Simulation summary

crystal; symmetry; case; functional; remark; result; measured
PtIn2; Fm-3m; -; GGA-PBEsol; -; lowest optical phonon at the zone centre (negative if imaginary) 139.2 cm⁻¹; -
L11 NiCu; -; -2.4% uniaxial strain along [1-100]; EAM (force field); -; volume 11.3 Å³/atom; -
Ti2AlCu; P4mm; -; PET-OMat-S (machine-learned potential); without LO-TO splitting; top optical phonon 286 cm-1; -
BiSb₃Te₆; Cm, #8; -1.2% biaxial strain in the (100) plane; PBE+D3(BJ); -; volume 31.7 Å³/atom; -
ordered ZnSi₀.₂₅Ge₀.₇₅N₂; P1, #1; +1.2% uniaxial strain along [010]; PET-OMAD-S (machine-learned potential); -; "energy relative to the unstrained cell 0.971 meV/atom; uniaxial stress, positive in tension 2.229 GPa"; -
AgPd; P3m1; -; AM05; -; volume 15.5 Å³/atom; -
Li₂TaSbO₆; R-3, #148; -; WC; doubtful: it includes the strain energy of another functional's geometry; energy of formation -2.21 eV/atom; -
Pt₆SiGe₂; P-6, #174; -; GGA-PBEsol; -; energy of formation -0.47 eV/atom; -
W₃Ge₂Si₄; Cm, #8; -; PET-OMat-S (machine-learned potential); -; lowest optical phonon at the zone centre (negative if imaginary) 143.0 cm⁻¹; -
ordered In₀.₅Ga₀.₅As₀.₅Sb₀.₅; P3m1, #156; +0.5% biaxial strain in the (0001) plane; PET-MAD-S 1.6 (machine-learned potential); -; "energy relative to the unstrained cell 0.444 meV/atom; mean in-plane stress, positive in tension 0.487 GPa"; -
ordered WSe₁.₂₅Te₀.₇₅; Cm, #8; -; PET-MAD-S 1.6+D3(BJ) (machine-learned potential); -; lowest optical phonon at the zone centre (negative if imaginary) 16.54 cm⁻¹; -
ordered Mg₀.₅Zn₀.₅O; P-4m2, #115; -; PBE0@PBE; -; computed band gap 4.47 eV; Mg0.5Zn0.5O (alloy): band gap = 4.5 eV (film, metastable solid solution)